Simulation summary

According to r²SCAN, PdCd [P4/mmm] (wavelength: 633, thickness: 10) has a lowest plasma energy Ep over electric-field directions of 6.37 eV, an intermediate-to-maximum principal plasma frequency ratio of 0.73, a reflectance at 633 nm of 62 %, a −ε′/ε″ (633 nm) of 0.64, a L* of 80 and a color coordinate a* of 4.